[DD-PBE0 on HSE06 geometries] rutile TiO2 (space group P42/mnm), vacancy of Ti, charge 0, spin 1, about C1 symmetry, nucleus: O with 2 Ti at 1.80 Å, 2.49 Å from the atom with the most spin (remark: the state is in doubt): isotropic ¹⁷O hyperfine coupling a = -0.87 MHz, axial ¹⁷O hyperfine coupling b (A∥ = a + 2b) = -1.44 MHz, quadrupole coupling eQVzz/h of ¹⁷O = -0.94 MHz, net spin on the atom (in its Voronoi cell) = 0.015 electrons
[LAK + Boltzmann transport with a constant relaxation time] rock-salt LaSb (space group Fm-3m), r2SCAN structure (remark: the same calculation in r2SCAN missed its lab check on Hall coefficients for a constant mean free path; without dispersion, so weakly bound layers or chains may lie too far apart; its Fermi surface is small, so slight doping could change this greatly): ordinary weak-field Hall coefficient at 295 K (negative if electron-like) = -189 ×10⁻¹⁰ m³/C